Relaxed structures from a DFT study of NbBr5 adsorbed on Si-terminated NbSi2(10-12) precovered with 16.9 Nb per nm²

They can include metastable forms and reference structures, such as a clean host or a free molecule. Learned potentials proposed many of the starting structures, and made any amorphous part.

A slab (Br5Nb54Si60), relaxed in rev-vdW-DF2 with the first 45 atoms held:
119
Lattice="14.3393 0 0 -4.658 10.7008 0 0 0 27.5" pbc="T T F"
Si 10.837 1.617 6
Si 6.56 2.243 6.037
Si -0.275 5.184 6
Si 9.787 5.81 6.037
Si 2.952 8.751 6
Si -1.325 9.377 6.037
Si 13.782 0.504 6.487
Si 2.67 4.071 6.487
Si 5.897 7.638 6.487
Nb 8.364 0.541 6.881
Si 4.105 1.081 6.863
Nb 11.592 4.108 6.881
Si 7.332 4.648 6.863
Nb 0.479 7.674 6.881
Si 10.559 8.215 6.863
Nb 0.284 2.986 7.313
Nb 3.511 6.553 7.313
Nb 6.738 10.12 7.313
Nb 1.702 0.082 7.744
Nb 4.929 3.648 7.744
Nb 8.156 7.215 7.744
Si 9.119 3.031 7.763
Si -1.993 6.598 7.763
Si 1.234 10.165 7.763
Si 12.238 1.901 8.138
Si 1.126 5.468 8.138
Si 4.353 9.035 8.138
Si 6.803 2.023 8.588
Si 2.526 2.649 8.626
Si 10.03 5.59 8.588
Si 5.753 6.216 8.626
Si -1.082 9.157 8.588
Si 8.981 9.783 8.626
Si 9.748 0.911 9.076
Si -1.364 4.478 9.076
Si 1.863 8.045 9.076
Nb 4.331 0.947 9.47
Si 0.071 1.487 9.451
Nb 7.558 4.514 9.47
Si 3.298 5.054 9.451
Nb 10.785 8.081 9.47
Si 6.525 8.621 9.451
Nb 10.589 3.393 9.901
Nb -0.523 6.96 9.901
Nb 2.704 10.526 9.901
Nb 0.894 4.036 10.339
Nb 12.01 0.468 10.363
Si 5.082 3.428 10.357
Si 8.305 7.004 10.355
Nb 4.129 7.608 10.381
Si -2.817 10.554 10.354
Si 8.196 2.302 10.692
Si 11.417 5.881 10.691
Si 0.324 9.438 10.701
Si 2.772 2.414 11.208
Si 12.855 2.992 11.185
Si 5.999 5.998 11.24
Si 1.755 6.588 11.172
Si 9.236 9.546 11.217
Si 4.961 10.144 11.205
Si 5.712 1.265 11.635
Si 8.954 4.839 11.61
Si -2.179 8.375 11.656
Si 10.321 1.924 12.015
Si -0.797 5.502 12.017
Nb 3.545 4.9 12.092
Nb 6.774 8.483 12.116
Si 2.468 9.052 12.056
Nb 0.324 1.359 12.155
Nb 3.355 0.157 12.443
Nb 6.62 3.743 12.429
Nb 9.78 7.301 12.5
Nb 7.986 0.858 12.811
Nb 11.222 4.413 12.786
Nb 0.119 7.937 12.771
Si 1.073 3.946 12.913
Si 12.114 0.292 12.989
Si 4.264 7.344 13.092
Si -4.101 9.814 13.505
Si 3.574 2.678 13.582
Si 7.063 6.381 13.611
Si 12.862 2.804 13.757
Si 1.879 6.51 13.823
Si 5.041 10.014 13.809
Nb 8.939 4.756 14.248
Nb 5.619 1.291 14.29
Nb -2.158 8.292 14.332
Nb 10.437 1.882 14.543
Nb -0.662 5.417 14.551
Nb 2.575 9.034 14.618
Si -0.057 9.705 14.611
Si 7.693 2.668 14.701
Nb 5.327 4.412 14.715
Si 10.959 6.169 14.703
Nb 2.347 0.546 14.938
Nb 8.832 7.907 15.023
Nb 13.506 0.689 15.1
Nb 2.417 4.475 15.132
Nb 0.604 2.777 15.17
Nb 5.612 7.965 15.223
Nb 6.735 10.155 15.755
Nb 11.622 3.968 15.904
Nb 8.26 0.489 15.986
Nb 3.507 6.607 15.973
Nb 0.601 7.594 16.059
Nb 3.94 2.261 16.279
Nb 7.199 5.525 16.282
Nb -1.914 6.626 16.746
Nb 9.149 3.181 16.813
Nb -1.577 9.323 16.773
Nb 1.021 10.498 16.839
Nb 6.379 2.645 16.922
Nb 9.637 5.906 16.928
Br 5.647 6.996 17.83
Nb 3.487 8.776 17.808
Br 10.076 0.062 18.035
Br 1.87 6.661 18.2
Br 1.683 10.303 19.264
Br 4.131 8.369 20.351

A slab (Br5Nb54Si60), relaxed in rev-vdW-DF2 with the first 45 atoms held:
119
Lattice="14.3393 0 0 -4.658 10.7008 0 0 0 27.5" pbc="T T F"
Si 10.837 1.617 6
Si 6.56 2.243 6.037
Si -0.275 5.184 6
Si 9.787 5.81 6.037
Si 2.952 8.751 6
Si -1.325 9.377 6.037
Si 13.782 0.504 6.487
Si 2.67 4.071 6.487
Si 5.897 7.638 6.487
Nb 8.364 0.541 6.881
Si 4.105 1.081 6.863
Nb 11.592 4.108 6.881
Si 7.332 4.648 6.863
Nb 0.479 7.674 6.881
Si 10.559 8.215 6.863
Nb 0.284 2.986 7.313
Nb 3.511 6.553 7.313
Nb 6.738 10.12 7.313
Nb 1.702 0.082 7.744
Nb 4.929 3.648 7.744
Nb 8.156 7.215 7.744
Si 9.119 3.031 7.763
Si -1.993 6.598 7.763
Si 1.234 10.165 7.763
Si 12.238 1.901 8.138
Si 1.126 5.468 8.138
Si 4.353 9.035 8.138
Si 6.803 2.023 8.588
Si 2.526 2.649 8.626
Si 10.03 5.59 8.588
Si 5.753 6.216 8.626
Si -1.082 9.157 8.588
Si 8.981 9.783 8.626
Si 9.748 0.911 9.076
Si -1.364 4.478 9.076
Si 1.863 8.045 9.076
Nb 4.331 0.947 9.47
Si 0.071 1.487 9.451
Nb 7.558 4.514 9.47
Si 3.298 5.054 9.451
Nb 10.785 8.081 9.47
Si 6.525 8.621 9.451
Nb 10.589 3.393 9.901
Nb -0.523 6.96 9.901
Nb 2.704 10.526 9.901
Nb 12.009 0.477 10.339
Nb 0.892 4.024 10.339
Si 5.081 3.431 10.397
Si 8.311 7 10.358
Nb 4.132 7.611 10.362
Si -2.812 10.559 10.352
Si 8.189 2.299 10.699
Si 11.407 5.869 10.693
Si 0.309 9.444 10.683
Si 1.776 6.542 11.15
Si 2.782 2.416 11.237
Si 12.845 2.98 11.196
Si 9.241 9.551 11.207
Si 4.967 10.162 11.179
Si 6.012 5.995 11.255
Si 8.973 4.848 11.618
Si -2.197 8.364 11.64
Si 5.697 1.266 11.665
Si 10.321 1.926 12.003
Si -0.812 5.491 11.998
Si 2.443 9.059 12.013
Nb 6.787 8.493 12.102
Nb 0.336 1.352 12.155
Nb 3.561 4.888 12.197
Nb 3.338 0.121 12.465
Nb 6.672 3.76 12.451
Nb 9.772 7.303 12.511
Nb 0.096 7.929 12.719
Nb 7.977 0.839 12.807
Nb 11.222 4.422 12.822
Si 12.101 0.281 12.948
Si 1.061 3.926 12.912
Si 4.36 7.495 12.978
Si -4.157 9.78 13.527
Si 6.948 6.354 13.646
Si 3.262 2.535 13.733
Si 1.818 6.452 13.677
Si 12.858 2.772 13.772
Si 5.14 10.076 13.793
Nb 5.529 1.245 14.322
Nb 8.885 4.757 14.269
Nb -2.188 8.194 14.289
Nb 10.424 1.878 14.54
Nb -0.676 5.356 14.526
Nb 2.57 9.029 14.539
Si -0.117 9.64 14.567
Si 7.681 2.614 14.706
Nb 5.184 4.038 14.722
Si 10.89 6.144 14.815
Nb 8.656 7.957 14.96
Nb 2.311 0.374 15.05
Nb 13.393 0.628 15.104
Nb 0.654 2.642 15.126
Nb 2.24 4.546 15.229
Nb 5.751 8.148 15.241
Nb 3.811 6.441 15.286
Nb 8.251 0.404 15.929
Nb 11.624 3.894 15.931
Nb 0.607 7.507 15.87
Nb 6.656 10.317 16.007
Nb 7.023 5.418 16.327
Nb 3.71 2.35 16.462
Nb -1.796 6.534 16.74
Nb 0.924 10.415 16.7
Nb 9.111 3.087 16.825
Nb -1.518 9.182 16.806
Nb 6.342 2.554 16.961
Nb 9.522 5.796 17.024
Br 5.134 6.965 17.569
Br 4.664 3.173 18.943
Nb 7.294 4.548 18.904
Br 8.302 2.163 19.212
Br 9.52 5.857 19.61
Br 6.197 5.923 20.718

A slab (Br5Nb54Si60), relaxed in rev-vdW-DF2 with the first 45 atoms held:
119
Lattice="14.3393 0 0 -4.658 10.7008 0 0 0 27.5" pbc="T T F"
Si 10.837 1.617 6
Si 6.56 2.243 6.037
Si -0.275 5.184 6
Si 9.787 5.81 6.037
Si 2.952 8.751 6
Si -1.325 9.377 6.037
Si 13.782 0.504 6.487
Si 2.67 4.071 6.487
Si 5.897 7.638 6.487
Nb 8.364 0.541 6.881
Si 4.105 1.081 6.863
Nb 11.592 4.108 6.881
Si 7.332 4.648 6.863
Nb 0.479 7.674 6.881
Si 10.559 8.215 6.863
Nb 0.284 2.986 7.313
Nb 3.511 6.553 7.313
Nb 6.738 10.12 7.313
Nb 1.702 0.082 7.744
Nb 4.929 3.648 7.744
Nb 8.156 7.215 7.744
Si 9.119 3.031 7.763
Si -1.993 6.598 7.763
Si 1.234 10.165 7.763
Si 12.238 1.901 8.138
Si 1.126 5.468 8.138
Si 4.353 9.035 8.138
Si 6.803 2.023 8.588
Si 2.526 2.649 8.626
Si 10.03 5.59 8.588
Si 5.753 6.216 8.626
Si -1.082 9.157 8.588
Si 8.981 9.783 8.626
Si 9.748 0.911 9.076
Si -1.364 4.478 9.076
Si 1.863 8.045 9.076
Nb 4.331 0.947 9.47
Si 0.071 1.487 9.451
Nb 7.558 4.514 9.47
Si 3.298 5.054 9.451
Nb 10.785 8.081 9.47
Si 6.525 8.621 9.451
Nb 10.589 3.393 9.901
Nb -0.523 6.96 9.901
Nb 2.704 10.526 9.901
Nb 12.008 0.475 10.366
Si 5.066 3.43 10.364
Nb 0.898 4.043 10.359
Si 8.301 7.003 10.358
Nb 4.121 7.6 10.364
Si -2.815 10.559 10.368
Si 8.208 2.3 10.68
Si 11.43 5.88 10.689
Si 0.299 9.442 10.692
Si 2.769 2.415 11.204
Si 12.86 3.011 11.174
Si 6 5.97 11.203
Si 1.73 6.568 11.199
Si 9.223 9.546 11.24
Si 4.978 10.128 11.205
Si 5.722 1.262 11.616
Si 8.969 4.823 11.595
Si -2.188 8.4 11.653
Si 10.327 1.945 12.036
Si -0.771 5.49 11.995
Si 2.424 9.084 12.017
Nb 0.301 1.322 12.128
Nb 3.527 4.892 12.138
Nb 6.773 8.463 12.174
Nb 3.36 0.181 12.449
Nb 6.626 3.725 12.42
Nb 9.825 7.273 12.458
Nb 7.997 0.861 12.802
Nb 11.24 4.407 12.781
Nb 0.086 8.02 12.816
Si 12.202 0.389 12.994
Si 0.999 3.808 13.021
Si 4.235 7.44 12.958
Si 6.951 6.175 13.522
Si 3.601 2.633 13.59
Si 1.744 6.378 13.738
Si 9.91 9.804 13.707
Si 12.994 2.944 13.828
Si 4.99 9.961 13.801
Nb 8.963 4.689 14.229
Nb 5.678 1.192 14.254
Nb -2.303 8.389 14.325
Nb -0.675 5.483 14.516
Nb 2.526 8.992 14.54
Nb 10.424 1.83 14.569
Si 7.678 2.641 14.742
Si 10.973 6.159 14.723
Si -0.258 9.827 14.736
Nb 2.003 0.748 14.842
Nb 5.344 4.17 14.803
Nb 8.656 7.629 14.917
Nb 5.641 7.839 15.086
Nb 2.327 4.317 15.182
Nb 13.537 1.043 15.31
Nb 7.051 9.944 15.285
Nb 3.621 6.467 15.427
Nb 8.345 0.445 15.932
Nb 0.443 7.631 15.92
Nb 11.546 3.971 15.973
Nb 0.08 3.328 16.066
Nb 7.173 5.371 16.266
Nb 3.845 1.917 16.366
Nb 10.276 9.187 16.405
Nb 9.093 3.171 16.817
Nb -1.946 6.758 16.82
Nb 1.252 10.321 16.762
Nb 6.41 2.395 17.005
Nb 9.543 5.963 16.953
Nb -1.483 9.644 17.028
Br 8.294 10.543 17.69
Br 2.285 3.609 17.807
Br -1.292 4.327 18.216
Br 4.578 0.889 18.82
Br -3.08 8.308 18.843

A slab (Br5Nb54Si60), relaxed in rev-vdW-DF2 with the first 45 atoms held:
119
Lattice="14.3393 0 0 -4.658 10.7008 0 0 0 27.5" pbc="T T F"
Si 10.837 1.617 6
Si 6.56 2.243 6.037
Si -0.275 5.184 6
Si 9.787 5.81 6.037
Si 2.952 8.751 6
Si -1.325 9.377 6.037
Si 13.782 0.504 6.487
Si 2.67 4.071 6.487
Si 5.897 7.638 6.487
Nb 8.364 0.541 6.881
Si 4.105 1.081 6.863
Nb 11.592 4.108 6.881
Si 7.332 4.648 6.863
Nb 0.479 7.674 6.881
Si 10.559 8.215 6.863
Nb 0.284 2.986 7.313
Nb 3.511 6.553 7.313
Nb 6.738 10.12 7.313
Nb 1.702 0.082 7.744
Nb 4.929 3.648 7.744
Nb 8.156 7.215 7.744
Si 9.119 3.031 7.763
Si -1.993 6.598 7.763
Si 1.234 10.165 7.763
Si 12.238 1.901 8.138
Si 1.126 5.468 8.138
Si 4.353 9.035 8.138
Si 6.803 2.023 8.588
Si 2.526 2.649 8.626
Si 10.03 5.59 8.588
Si 5.753 6.216 8.626
Si -1.082 9.157 8.588
Si 8.981 9.783 8.626
Si 9.748 0.911 9.076
Si -1.364 4.478 9.076
Si 1.863 8.045 9.076
Nb 4.331 0.947 9.47
Si 0.071 1.487 9.451
Nb 7.558 4.514 9.47
Si 3.298 5.054 9.451
Nb 10.785 8.081 9.47
Si 6.525 8.621 9.451
Nb 10.589 3.393 9.901
Nb -0.523 6.96 9.901
Nb 2.704 10.526 9.901
Nb 12.003 0.47 10.34
Si 5.076 3.443 10.357
Nb 0.899 4.046 10.358
Si 8.304 6.996 10.368
Nb 4.119 7.602 10.376
Si -2.818 10.549 10.353
Si 8.208 2.308 10.679
Si 11.424 5.882 10.712
Si 0.316 9.43 10.68
Si 2.766 2.43 11.193
Si 12.859 3.021 11.163
Si 6.006 5.976 11.23
Si 1.722 6.586 11.218
Si 9.221 9.528 11.225
Si 4.977 10.124 11.196
Si 5.74 1.281 11.598
Si 8.963 4.811 11.625
Si -2.197 8.39 11.662
Si 10.328 1.933 12.021
Si -0.768 5.505 12.035
Nb 0.297 1.322 12.087
Nb 3.52 4.913 12.122
Si 2.432 9.087 12.054
Nb 6.769 8.476 12.185
Nb 3.389 0.205 12.379
Nb 6.625 3.724 12.438
Nb 9.787 7.261 12.523
Nb 8.007 0.85 12.782
Nb 11.249 4.382 12.791
Nb 0.085 8.056 12.832
Si 12.189 0.36 12.916
Si 0.992 3.792 13.011
Si 4.224 7.444 12.985
Si 3.789 2.723 13.516
Si 7.099 6.256 13.556
Si 9.909 9.767 13.616
Si 13.013 2.881 13.769
Si 1.705 6.421 13.817
Si 4.938 9.945 13.834
Nb 5.735 1.186 14.233
Nb 8.987 4.692 14.287
Nb -2.301 8.405 14.311
Nb 2.016 0.852 14.588
Nb 10.444 1.809 14.553
Nb -0.66 5.4 14.57
Nb 2.47 9.034 14.616
Si 7.742 2.609 14.71
Si 11.029 6.13 14.706
Si -0.298 9.882 14.742
Nb 5.482 4.301 14.856
Nb 2.364 4.299 15.113
Nb 8.91 7.682 15.144
Nb 5.7 7.809 15.076
Nb 13.531 0.908 15.195
Nb 7.062 9.921 15.168
Nb 3.632 6.502 15.464
Nb 0.32 3.026 15.907
Nb 11.644 3.897 15.917
Nb 8.265 0.416 15.978
Nb 0.369 7.712 16.016
Nb 3.915 1.97 16.223
Nb 7.277 5.524 16.295
Nb 9.169 3.094 16.804
Nb -2.006 6.836 16.772
Nb -1.93 9.932 16.818
Nb 6.375 2.439 16.901
Nb 0.973 10.362 16.978
Nb 9.757 5.796 17.08
Br 2.287 3.457 17.794
Br 0.34 6.368 18.341
Nb -0.985 8.604 18.743
Br 11.175 6.859 19.272
Br -2.752 10.488 19.277
Br 1.238 9.854 19.514

A slab (Br5Nb54Si60), relaxed in rev-vdW-DF2 with the first 45 atoms held:
119
Lattice="14.3393 0 0 -4.658 10.7008 0 0 0 27.5" pbc="T T F"
Si 10.837 1.617 6
Si 6.56 2.243 6.037
Si -0.275 5.184 6
Si 9.787 5.81 6.037
Si 2.952 8.751 6
Si -1.325 9.377 6.037
Si 13.782 0.504 6.487
Si 2.67 4.071 6.487
Si 5.897 7.638 6.487
Nb 8.364 0.541 6.881
Si 4.105 1.081 6.863
Nb 11.592 4.108 6.881
Si 7.332 4.648 6.863
Nb 0.479 7.674 6.881
Si 10.559 8.215 6.863
Nb 0.284 2.986 7.313
Nb 3.511 6.553 7.313
Nb 6.738 10.12 7.313
Nb 1.702 0.082 7.744
Nb 4.929 3.648 7.744
Nb 8.156 7.215 7.744
Si 9.119 3.031 7.763
Si -1.993 6.598 7.763
Si 1.234 10.165 7.763
Si 12.238 1.901 8.138
Si 1.126 5.468 8.138
Si 4.353 9.035 8.138
Si 6.803 2.023 8.588
Si 2.526 2.649 8.626
Si 10.03 5.59 8.588
Si 5.753 6.216 8.626
Si -1.082 9.157 8.588
Si 8.981 9.783 8.626
Si 9.748 0.911 9.076
Si -1.364 4.478 9.076
Si 1.863 8.045 9.076
Nb 4.331 0.947 9.47
Si 0.071 1.487 9.451
Nb 7.558 4.514 9.47
Si 3.298 5.054 9.451
Nb 10.785 8.081 9.47
Si 6.525 8.621 9.451
Nb 10.589 3.393 9.901
Nb -0.523 6.96 9.901
Nb 2.704 10.526 9.901
Si -2.821 10.55 10.347
Nb 12.011 0.472 10.355
Si 5.078 3.437 10.351
Nb 0.897 4.041 10.354
Si 8.305 6.996 10.363
Nb 4.12 7.602 10.37
Si 8.203 2.309 10.685
Si 11.419 5.88 10.705
Si 0.311 9.435 10.685
Si 2.774 2.426 11.196
Si 12.851 3.017 11.177
Si 6.005 5.979 11.225
Si 1.731 6.58 11.206
Si 9.222 9.521 11.214
Si 4.973 10.129 11.193
Si 5.723 1.272 11.623
Si 8.961 4.821 11.631
Si -2.194 8.38 11.675
Si 10.329 1.934 12.025
Si -0.788 5.519 12.035
Si 2.435 9.076 12.047
Nb 0.293 1.337 12.102
Nb 3.529 4.907 12.11
Nb 6.764 8.467 12.157
Nb 3.36 0.189 12.401
Nb 6.619 3.732 12.43
Nb 9.79 7.278 12.512
Nb 8.002 0.848 12.782
Nb 11.244 4.404 12.801
Nb 0.095 8.011 12.807
Si 12.16 0.304 12.94
Si 0.981 3.878 12.963
Si 4.225 7.427 12.982
Si 3.812 2.719 13.498
Si -4.139 9.816 13.486
Si 7.112 6.291 13.556
Si 12.954 2.854 13.782
Si 1.743 6.445 13.825
Si 4.978 9.958 13.79
Nb 5.722 1.227 14.288
Nb 8.978 4.733 14.304
Nb -2.199 8.386 14.361
Nb 10.458 1.833 14.554
Nb -0.67 5.418 14.564
Nb 2.535 9.026 14.599
Nb 2.216 0.821 14.75
Si 7.757 2.627 14.677
Si 11.019 6.176 14.721
Si -0.153 9.81 14.697
Nb 5.488 4.372 14.85
Nb 13.567 0.772 15.078
Nb 2.379 4.291 15.057
Nb 5.666 7.832 15.068
Nb 8.906 7.827 15.068
Nb 6.95 9.987 15.357
Nb 3.638 6.451 15.528
Nb 0.397 2.919 15.678
Nb 11.625 3.941 15.929
Nb 8.317 0.432 15.951
Nb 0.461 7.664 16.036
Nb 3.992 2.142 16.259
Nb 7.261 5.604 16.299
Nb 9.162 3.082 16.793
Nb -1.955 6.855 16.802
Nb 6.438 2.52 16.906
Nb -1.646 9.919 16.898
Nb 1.097 10.373 16.943
Nb 9.748 5.841 17.026
Br 0.365 6.219 18.299
Nb -0.538 8.591 18.896
Br 10.921 6.803 19.154
Br -2.412 10.424 19.319
Br 1.703 9.856 19.384
Br -0.641 7.932 21.363
